We ran PBEsol on HSE06 geometries on a nearest-neighbor Cl_O–Sc_Zr pair in monoclinic zirconia (charge -1, spin 1/2, on the O site with 3 Zr at a mean 2.09 Å, about C1 symmetry, nucleus: Zr with 7 O at 2.03 to 2.30 Å, 4.0 Å from the atom with the most spin) (remark: hardly checked against measurements for such a metal; the orbital term is left out, and may be large; the isotropic part lacks core polarization) and found that its ⁹¹Zr anisotropic hyperfine coupling constant b (A∥ = a + 2b) is 1.24 MHz.